Crystal; System; Theory; Remark; ΔEf [CH₄(g)/H₂(g) reference] [eV]; Change in adsorbate binding energy from the clean surface (positive = weakened, negative = strengthened) [eV]
CHC* on I-precovered Ru(0001), 5.9 I nm⁻²; periodic surface cell of 1.02 square nanometres; RPBE//rev-vdW-DF2; the same calculation in rev-vdW-DF2 missed its lab check on clean surfaces; 3.89; 1.31